[DFT-PBEsol] VMoAs4 (space group Cm), (010) surface, 8.2 Å film: density of states within about 0.2 eV of the Fermi level = 0.441 states/eV per atom
[r2SCAN+rVV10] orthorhombic NiRuSi(100) surface (space group Pnma, No. 62), 8.2 Å film: density of states within about 0.2 eV of the Fermi level = 0.991 states/eV per atom
[r2SCAN+SOC] Zr2AuAg (space group P4/mmm): density of states within about 0.2 eV of the Fermi level = 1.097 states/eV per atom, mean Fermi velocity = 4.437 10⁵ m/s
[r2SCAN+SOC] monoclinic ZnBaP (space group C2/m, No. 12): density of states within about 0.2 eV of the Fermi level = 0.211 states/eV per atom
[WC] tetragonal AgLaSb₂(100) surface (space group P4/nmm, No. 129), 4.4 Å film (remark: doubtful): density of states within about 0.2 eV of the Fermi level = 0.350 states/eV per atom
[WC] rhombohedral Ni₄Pt₃(11-20) surface (space group R3m, No. 160), 6.6 Å film: density of states within about 0.2 eV of the Fermi level = 1.829 states/eV per atom, spin polarisation near the Fermi level = -60.03 %, largest spin moment on one atom = 0.936 μB
[DFT-PBEsol] tetragonal Fe₄ZrSi₂(001) surface (space group P4₂/mnm, No. 136), 9.2 Å film: density of states within about 0.2 eV of the Fermi level = 0.951 states/eV per atom, spin polarisation near the Fermi level = -2.92 %, largest spin moment on one atom = 2.121 μB
[DFT-PBEsol] orthorhombic Au₃Pd₄(001) surface (space group Immm, No. 71), 9.9 Å film: density of states within about 0.2 eV of the Fermi level = 1.220 states/eV per atom
[DFT-HSE06] AuLa₂Ge, film, in (110) orientation,, about 10 Å thick (on the ordered crystal's own axes), with Lu for the outermost La: density of states within about 0.2 eV of the Fermi level = 0.671 states/eV per atom
[DFT-PBEsol] tetragonal AgCoY₂ (space group P4/mmm, No. 123): density of states within about 0.2 eV of the Fermi level = 0.779 states/eV per atom, mean Fermi velocity = 4.091 10⁵ m/s, spin polarisation near the Fermi level = -1.28 %, largest spin moment on one atom = 0.695 μB
[DFT-PBEsol] tetragonal GaCoFe(100) surface (space group I4mm, No. 107), 4.3 Å film: density of states within about 0.2 eV of the Fermi level = 0.948 states/eV per atom, spin polarisation near the Fermi level = -54.47 %, largest spin moment on one atom = 2.710 μB
[HISS] trigonal Ni₂Co₃Fe (space group P3m1, No. 156): density of states within about 0.2 eV of the Fermi level = 0.333 states/eV per atom, spin polarisation near the Fermi level = -41.63 %, largest spin moment on one atom = 3.253 μB
[MS-B86bl] cubic AlIrMnNb (space group F-43m, No. 216): density of states within about 0.2 eV of the Fermi level = 0.055 states/eV per atom
[DFT-HSE06] Ta2WCo9, (0001) film, about 12 Å thick ({111} on the underlying cubic axes), with Ru for the outermost Co: density of states within about 0.2 eV of the Fermi level = 0.644 states/eV per atom
[r2SCAN+SOC] Mg2IrSi2 (space group P4/mbm), (100) surface, 6.2 Å film: density of states within about 0.2 eV of the Fermi level = 0.447 states/eV per atom
[DFT-PBEsol] tetragonal RuSrSb₂(100) surface (space group P4/nmm, No. 129), 6.5 Å film (remark: doubtful): density of states within about 0.2 eV of the Fermi level = 0.688 states/eV per atom
[DFT-HSE06] monoclinic Bi₅Y₆Te(010) surface (space group C2/m, No. 12), 6.6 Å film: density of states within about 0.2 eV of the Fermi level = 0.418 states/eV per atom
[DFT-r2SCAN] tetragonal Pd₄TaMg₃(110) surface (space group P4/mmm, No. 123), 10.3 Å film (remark: doubtful): density of states within about 0.2 eV of the Fermi level = 0.448 states/eV per atom
[r2SCAN+D3(BJ)] monoclinic SnTaS₄ (space group C2/m, No. 12), isolated sheet, 3 layers: density of states within about 0.2 eV of the Fermi level = 0.393 states/eV per atom
[r2SCAN+D3(BJ)-ATM] ScAuSn (space group P63mc), (10-10) surface, 3.9 Å film: density of states within about 0.2 eV of the Fermi level = 1.013 states/eV per atom
[DFT-HSE06] hexagonal GaMo₄GeC₂(11-20) surface (space group P-6m2, No. 187), 4.6 Å film: density of states within about 0.2 eV of the Fermi level = 0.410 states/eV per atom
[DFT-r2SCAN] orthorhombic PdBaSb₂ (space group Cmcm, No. 63) (remark: doubtful): density of states within about 0.2 eV of the Fermi level = 0.300 states/eV per atom
[WC] Ti3Ni5 (space group P4/mmm): density of states within about 0.2 eV of the Fermi level = 0.641 states/eV per atom
[DFT-HSE06] tetragonal AgNbHf(001) surface (space group P4/nmm, No. 129), 9.6 Å film: density of states within about 0.2 eV of the Fermi level = 1.179 states/eV per atom
[TM] Rh₂V, film, in (100) orientation,, about 10 Å thick, with Pt for the outermost Rh: density of states within about 0.2 eV of the Fermi level = 1.032 states/eV per atom
[DFT-PBEsol] Ta₂La₃N₆, film, in (101) orientation,, about 12 Å thick, with V for the outermost Ta: density of states within about 0.2 eV of the Fermi level = 0.228 states/eV per atom
[HISS] cubic ZnCoRhTi(110) surface (space group F-43m, No. 216), 10.4 Å film: density of states within about 0.2 eV of the Fermi level = 0.287 states/eV per atom
[DFT (LDA)] TaFe (space group Pm-3m), (110) surface, 6.4 Å film: density of states within about 0.2 eV of the Fermi level = 0.729 states/eV per atom, spin polarisation near the Fermi level = 8.47 %, largest spin moment on one atom = 0.315 μB
[vdW-DF-cx] rhombohedral VZrHf₂N₄(11-20) surface (space group R3m, No. 160), 6.3 Å film: density of states within about 0.2 eV of the Fermi level = 0.438 states/eV per atom
[r2SCAN+SOC] Au2AgZn4 (space group R-3m), (0001) surface, 13.8 Å film: density of states within about 0.2 eV of the Fermi level = 0.272 states/eV per atom
[DFT-r2SCAN] tetragonal InNb₈(110) surface (space group I4/mmm, No. 139), 20.8 Å film: density of states within about 0.2 eV of the Fermi level = 1.054 states/eV per atom
[DFT (LDA)] Ga₂AuBa, film, in (11-20) orientation,, about 9 Å thick (on the ordered crystal's own axes), with In for the outermost Ga: density of states within about 0.2 eV of the Fermi level = 0.588 states/eV per atom